Calculated properties

formula & system & functional & remark & overall activation barrier including desorption (largest uphill energy difference from any state to a later one) [eV] \\
\hline
(101) surface of α-cristobalite SiO₂ with a single-silanol density of 4.9 nm⁻² & etch step (*O)3Si(CF3) + HF(g) + H2O(g) → (*O)2SiF(CF3) + *OH + H2O(g) (HF breaking the Si-O back bond, with H2O as the proton's relay), 1.63 nm² surface cell & RPBE//r2SCAN+rVV10 & r2SCAN+rVV10 missed its lab check on barriers; a better way to the gas may need less; a lower path may exist; the saddle may be that of another motion & 2.30 \\